Computed values

Q: What does DFT-PBEsol give for dilute-limit Mn incorporation in β-Ta2N?
A: The solution energy of Mn on the Ta site is 1.26 eV, the heat of solution of manganese on the tantalum sublattice at the solubility limit is 1.40 eV and the misfit volume of substitutional manganese on the tantalum sublattice is -3.7 Å3.